Within DD-PBE0 on HSE06 geometries, a phosphorus–magnesium defect pair (PSi–MgSi) in β-Si3N4 (space group No. 176) (charge +1, spin 1, about C1 symmetry, nucleus: Si with 4 N at 1.71 to 1.74 Å, 4.57 Å from the atom with the most spin) (remark: the isotropic part lacks core polarization) is found to have an isotropic ²⁹Si hyperfine coupling a of 12.3 MHz and an axial ²⁹Si hyperfine coupling b (A∥ = a + 2b) of 0.23 MHz.

the gas-phase reaction Ba(allyl)2 → Ba(allyl) + allyl was studied in a collision-limit estimate on CCSD(T)//PBE0-D3(BJ) (remark: not checked against measurements; the program warned about an electronic state), where its log10 of an upper bound on the high-pressure rate constant in s⁻¹ (400 °C) equals 0.9.

One triplet O2 molecule in amorphous Na2Si2O5 (at one cell's lowest site, centred 2.87 Å from the nearest atom of the undisturbed glass, closest contact O to Na 2.55 Å, at rest) was studied in r2SCAN+rVV10 (remark: a learned potential made the glass; bonds of the glass change; the search can miss sites where the gas takes an electron or reacts), where its Bader charge of the molecule equals -0.07 e, its share of the free molecule's spin that stays on it equals 0.97, its bond length in the molecule equals 1.228 Å, its largest displacement of an atom of the glass equals 1.47 Å and its strain energy of the glass equals 0.03 eV.

Within r2SCAN+rVV10, H-adsorbed wurtzite ZnO(10-10) (4.5 atoms/nm², initially bare) (1.34 nm² slab cell) is found to have a shift of the vacuum level from the unmodified surface (against the potential deep in the slab) of 0.33 eV.

Within r2SCAN meta-GGA, an ordered alloy with Hf substituting for 1 of 16 Ru atoms in Ru (space group No. 194) (neutral Ru15Hf supercell, space group P-6m2, uniaxial tension along [0001], all other stress components relaxed) (remark: run without spin, though a magnetic state lies lower at the highest stress) is found to have a true tensile stress (at 1% tensile strain) of 4.95 GPa, a true tensile stress (at 2.5% tensile strain) of 11.8 GPa, a true tensile stress (at 5% tensile strain) of 21.7 GPa, a true tensile stress (at 7.5% tensile strain) of 29.7 GPa, a true tensile stress (at 10% tensile strain) of 33.9 GPa and a true tensile stress (at 12.5% tensile strain) of 34.1 GPa.

A Zn atom (bonded to 5 O; to 4 O without the defect; 2.47 Å from the defect) at an O vacancy (charge +2; the missing O was bonded to 1 Ga and 2 Zn; nearest metals Zn at 2.5 Å, Zn at 2.5 Å, Ga at 2.8 Å, Ga at 3.1 Å and Ga at 3.4 Å) in amorphous Ga-Zn oxide (Ga:Zn = 1:1) was studied in r2SCAN meta-GGA (remark: such values missed their lab check; a learned potential made the glass; includes a lasting rearrangement of the glass), where its quadrupole coupling C_Q of ⁶⁷Zn equals 34.1 MHz and its field-gradient asymmetry η equals 0.79.

Within r2SCAN+rVV10, one Ta atom adsorbed on 2% biaxially tensile-strained free-standing pristine monolayer 1H-WSe2 (remark: not checked against measurements; the top is a crossing of two electronic states; assumes that the spin changes freely) is found to have a barrier to pass through the sheet from its deepest site of 3.05 eV.

The reaction Si-H* + MgCp2 → Si-C5H5* + MgH(C5H5) (ligand's swap with surface hydrogen) on H:Si(100)-2×1 with both atoms of every dimer singly terminated (A_cell = 1.18 nm²) was studied in r2SCAN+rVV10, where its change in the cell's outward dipole (at the transition state, from the surface before the step) equals 0.34 e Å, its Hirshfeld charge of the reacting Si atom (at the transition state) equals 0.12 e, its Hirshfeld charge of the reacting H atom (at the transition state) equals -0.18 e, its Hirshfeld charge of the reacting Mg atom (at the transition state) equals 0.43 e, its Hirshfeld charge of the reacting C atom (at the transition state) equals -0.10 e and its change in the cell's outward dipole (after the step, with any gaseous product gone, from the surface before the step) equals 0.05 e Å.

HCOOH on clean GaN(10-10) (adsorbed without dissociation, 1.01/nm²) was studied in r2SCAN+rVV10 (remark: at best metastable, as a reacted form is lower in r2SCAN+rVV10), where its net Bader charge on the adsorbate equals -0.35 e and its vacuum level shift on adsorption equals 0.66 eV.

An ordered alloy with B substituting for 1 of 2 Al atoms in AlN (space group No. 186) (wurtzite-type AlBN2, charge-neutral Cm cell, B ordered in full (0001) layers, (10-10)[-12-10] shear with the remaining stresses relaxed to zero) was studied in r2SCAN meta-GGA (remark: the cell distorts with no load, and only one orientation of that was followed; B has broken a bond, so the cell is no longer wurtzite), where its distance between the Al-N neighbours that the load stretches most (at 0% shear strain) equals 1.906 Å, its distance between the Al-N neighbours that the load stretches most (at 1.4% shear strain) equals 1.910 Å, its distance between the Al-N neighbours that the load stretches most (at 3.5% shear strain) equals 1.915 Å, its distance between the Al-N neighbours that the load stretches most (at 7% shear strain) equals 1.924 Å, its distance between the Al-N neighbours that the load stretches most (at 10.5% shear strain) equals 1.932 Å and its distance between the Al-N neighbours that the load stretches most (at 12.2% shear strain) equals 1.935 Å.

Within ωB97X-D3(BJ), the gas-phase abstraction Si(CH3)3(N(CH3)2) + Br → Si(CH3)3(N(CH2)(CH3)) + HBr is found to have a Br-H distance (new bond in the second product) of 1.42 Å, a Br-H Mayer bond order (new bond in the second product) of 0.99 and a Hirshfeld charge on the Br in the second product of -0.10 e.

Within HSE06 hybrid DFT, an unsaturated Ga bond with As_2O back-bonds near the interface of Al2O3 on cation-terminated In0.5Ga0.5As(001) (0.5 Å into the In0.5Ga0.5As from interface 1, the upper cation-terminated (001) face of In0.5Ga0.5As against Al2O3, total charge 0, reaction: Ga• + H2 → Ga-H + H) (remark: one path at one site in one model; not checked against measurements) is found to have a reaction energy from separated reactants to separated products of 1.47 eV.